Simulation summary

crystal; system; method; remark; energy of the transition state relative to the gas-phase reactant [eV]
breakup of surface-bound HCOOH into adsorbed HCO and OH fragments on the (111) face of iridium already carrying 2.9 PF3 per square nanometer; 1.03 nm² cell; rev-vdW-DF2; "this method missed its lab check on clean surfaces' barriers; any barrier to entering the layer is left out"; -0.31
decomposition of surface-bound N2H4 to surface-bound NH2NH and H on Ru(10-15) with 8.9 coadsorbed NH per nm²; 1.35 nm² cell; RPBE//rev-vdW-DF2; any barrier to entering the layer is left out; 1.04
breakup of surface-bound Mo(C6H6)2 into adsorbed Mo(C6H6) and C6H6 fragments on the (110) face of molybdenum already carrying 9.1 CO per square nanometer; 1.75 nm² cell; rev-vdW-DF2; "this method missed its lab check on clean surfaces' barriers; the barrier may be too high, as the path starts above the reactants' lowest state; the path may rise further; any barrier to entering the layer is left out; only an estimate, as no saddle converged"; -1.37
the reaction N2H4* → 2 NH2* on Rh(211) precovered with 1.7 (Cp) per nm²; 1.78 nm² cell; optB88-vdW//rev-vdW-DF2; "the same calculation in rev-vdW-DF2 missed its lab check on clean surfaces' barriers; the search may have missed a lower arrangement of the layer; any barrier to entering the layer is left out"; -1.15